Computed values

Crystal & Space group & Theory & Net magnetic moment [μB/atom] \\
\hline
W2CuLaO8 & No. 2 & r2SCAN meta-GGA & 0.00 \\